Computed values

Calculations on rhombohedral ordered In₁.₅Al₀.₅O₃ (space group R3, rhombohedral) (-1.2% equibiaxial strain in (101̄0)) with PBE0@PBE yield a calculated band gap of 3.84 eV. Measurements on GaN (P63mc) find a band gap of 3.3 eV (wurtzite). Calculations on hexagonal GaN with HSE06+D3(BJ)-ATM yield a calculated band gap of 2.92 eV.